Ta$_{4}$N$_{3}$ in I4/mmm, no. 139, interstitial Sb, defect rock salt, vacancies ordered; RPBE on r2SCAN geometries (remark: not checked against measurements); Sb defect formation energy (reference: elemental bulk Sb) 7.75 eV
TiAlN$_{2}$ in I4$_{1}$/amd, no. 141, In replacing Ti, atomically ordered alloy; RPBE on r2SCAN geometries (remark: not checked against measurements); defect formation energy of dissolved In, chemical potentials fixed by bulk In and bulk Ti 5.39 eV
VN in P$\bar{6}$m2, no. 187, interstitial Mg; DFT-r2SCAN (remark: not checked against measurements; a structure wasn't relaxed in its final electronic state); Mg defect formation energy (reference: elemental bulk Mg) 10.26 eV
TiB$_{2}$ in P6/mmm, no. 191, Bi replacing B, chemical-potential range limited by precipitation of the pure elements or by vacancies forming spontaneously, without other compounds as competing phases; optB86b-vdW on r2SCAN geometries (remark: not checked against measurements; may not be converged with the cell's size); dissolution energy of Bi from bulk Bi (Ti-rich) 10.31 eV; dissolution energy of Bi from bulk Bi (B-rich) 11.96 eV
Ni2Al3 in P-3m1, Ag on Al's site, the lowest of the inequivalent sites, rich limits set by the pure elements or spontaneous vacancies, ignoring other compounds; RPBE on r2SCAN geometries (remark: not checked against measurements); dissolution energy of Ag from bulk Ag (Ni-rich) 0.62 eV; dissolution energy of Ag from bulk Ag (Al-rich) 1.61 eV
RhSi in Pnma, no. 62, Sb replacing Si, chemical-potential range limited by precipitation of the pure elements or by vacancies forming spontaneously, without other compounds as competing phases; PBEsol on r2SCAN geometries (remark: not checked against measurements); dissolution energy of Sb from bulk Sb (Rh-rich) -0.22 eV; dissolution energy of Sb from bulk Sb (Si-rich) 1.55 eV
an extra Ta atom in amorphous Zr41Si11N48, relaxed from the largest voids, mean over sites; PBEsol on r2SCAN geometries (remark: not checked against measurements; a learned potential made the glass; the glass settled further at some sites); solution energy with respect to elemental bulk Ta -0.01 eV
ScAl in Pm$\bar{3}$m, no. 221, Ir replacing Al; DFT-r2SCAN (remark: not checked against measurements); defect formation energy of dissolved Ir, chemical potentials fixed by bulk Ir and bulk Al -1.32 eV